Simulation summary

Q: What does DFT-r2SCAN give for substitutional nitrogen on the oxygen site (4-fold site) in rhombohedral PtAgBi₂O₆ (#146) (1 in 18) (remark: doubtful: the average over energy may be far from the value at the Fermi level itself, and can even change the other way)?
A: The density of states N(E) averaged over approximately E_F ± 0.4 eV is 0.226 states/eV per atom.

Q: What does DFT (LDA) give for the neutral nitrogen vacancy (next to 3 Y and 3 Zr) in triclinic Y₂Zr₂N₃ (#2) (35-atom cell, from the pure elements) (remark: doubtful: it includes the strain energy of another functional's geometry)?
A: The E_f is 5.03 eV.

Task: estimate the SOGGA result for substitutional niobium on the scandium site (12-fold site) in trigonal Sc₆Sn₂Si (#157) (1 in 18) (remark: doubtful: it includes the strain energy of another functional's geometry).
Answer: energy of substitution 0.50 eV

Q: What does GAM give for tetragonal In₂PSb (#122)?
A: The elastic stiffness constant C44 is 33.30 GPa, the Poisson's ratio (Voigt–Reuss–Hill average) is 0.239, the H_V (empirical estimate) is 3.889 GPa, the polycrystalline longitudinal sound velocity is 3.882 km s⁻¹, the transverse sound velocity v_t of the polycrystalline aggregate is 2.272 km s⁻¹ and the elastic-constant Debye temperature T_D is 236.7 K.

Task: estimate the r2SCAN+SOC result for hexagonal MgRuAs (#189).
Answer: formation energy per atom -0.44 eV/atom

Task: estimate the DD-RSH-CAM result for F substituting for O (site 3 of 3) in Li3ScB2O6 (P21/c) (1 in 24).
Answer: computed widest band gap in the vicinity of the Fermi level 6.688 eV, computed gap between the highest occupied and lowest unoccupied levels 2.140 eV, total magnetic moment per cell 1 Bohr magnetons and maximum site-projected spin moment 0.606 Bohr magnetons

Q: What does DFT-HSE06 give for cubic FeCoPt₆ (#225)?
A: The incompressibility is 235 GPa.

Task: estimate the MS0 result for neutral antisite iron on the selenium sublattice in rhombohedral Rb₂FeSe₂O₆ (#166) (44-atom cell) (remark: doubtful: the moment doesn't fit the electron count, so bands are partly filled on this k-mesh).
Answer: total magnetic moment per cell 21.08 Bohr magnetons and maximum site-projected spin moment 3.883 Bohr magnetons

Task: estimate the MS0 result for C substituting for O in Sc5O2 (C2/c) (12.5% C).
Answer: density of states N(E) averaged over approximately E_F ± 0.4 eV 0.958 states/eV per atom

Q: What does DFT-r2SCAN give for neutral interstitial selenium in trigonal Mg₃Cd₃S₂Se₄ (#156) (36-atom cell)?
A: The computed widest band gap in the vicinity of the Fermi level is 1.623 eV and the computed gap between the highest occupied and lowest unoccupied levels is 1.623 eV.

Task: estimate the DFT-PBEsol result for FeCo6Pd2 (C2/m).
Answer: volume 11.6 Å³/atom

Q: What does DFT (LDA) give for a (110)-oriented surface of tetragonal Ti₂VSn (#123) (9.3 Å film) (remark: doubtful: it includes the strain energy of another functional's geometry)?
A: The surface energy per unit area is 1.87 J/m².

Q: What does DFT-PBEsol give for a (001)-oriented surface of monoclinic Pt₄Ag (#12) (17.9 Å film)?
A: The surface energy per unit area is 2.30 J/m².

Q: What does DFT-r2SCAN give for N substituting for P in IrPTe (Pbca) (1 in 8)?
A: The lattice constant a is 6.025 Å, the unit cell dimension b is 6.074 Å, the unit cell dimension c is 12.20 Å, the average bond length at the dopant site (4 nearest neighbors) is 2.347 Å and the relative change in mean atomic volume is -1.790 %.

Q: What does DFT-PBEsol give for a neutral B vacancy in InAl2BAs4 (R3m) (32-atom cell, from the pure elements)?
A: The E_f is -0.96 eV.

Q: What does DFT-r2SCAN give for Ga substituting for Zn in Zr4ZnInC2 (P-6m2) (1 in 4)?
A: The lattice constant a is 3.342 Å, the unit cell dimension c is 14.67 Å, the average bond length at the dopant site (12 nearest neighbors) is 3.176 Å and the relative change in mean atomic volume is -0.143 %.

Task: estimate the DFT-r2SCAN result for substitutional germanium on the antimony site (3-fold site) in monoclinic BaSb₃ (#12) (1 in 24).
Answer: lattice constant a 10.93 Å, unit cell dimension b 8.567 Å, unit cell dimension c 6.573 Å, average bond length at the dopant site (3 nearest neighbors) 2.716 Å and relative change in mean atomic volume -0.895 %

Task: estimate the DFT-r2SCAN result for substitutional rhenium on the cobalt site in L12 TiCo₃ (#221) (16.7% Re).
Answer: density of states N(E) averaged over approximately E_F ± 0.4 eV 0.893 states/eV per atom, electron spin polarization in an energy window around E_F -48.66 %, total magnetic moment per cell 6.071 Bohr magnetons and maximum site-projected spin moment 1.760 Bohr magnetons

Task: estimate the HISS result for a (112̄0)-oriented surface of rhombohedral InAl₃PAs₃ (#160) (4.1 Å film).
Answer: computed minimum direct band gap 3.069 eV

Task: estimate the DFT-r2SCAN result for a (101̄0)-oriented surface of hexagonal LaPdHg (#189) (6.7 Å film).
Answer: average nearest-neighbor distance 2.885 Å, slab thickness d between the centres of the outermost atoms 4.971 Å and closest atom–atom distance 2.810 Å

Q: What does rVV10 give for rhombohedral NbV₃Te₈ (#166)?
A: The incompressibility is 31 GPa.

Task: estimate the DFT-PBEsol result for monoclinic InAl₂PAs₂ (#12).
Answer: density of states N(E) averaged over approximately E_F ± 0.4 eV 0.373 states/eV per atom

Q: What does DFT-r2SCAN give for triclinic BGe₅N₈ (#1) (far pair) (remark: doubtful: the moment doesn't fit the electron count, so bands are partly filled on this k-mesh)?
A: The computed widest band gap in the vicinity of the Fermi level is 2.844 eV and the computed gap between the highest occupied and lowest unoccupied levels is 0.000 eV.

Task: estimate the N12 result for substitutional hafnium on the zirconium site (site 1 of 2) in hexagonal MgZr₆Sn (#187) (1 in 18) (remark: doubtful: it includes the strain energy of another functional's geometry).
Answer: energy of substitution 0.16 eV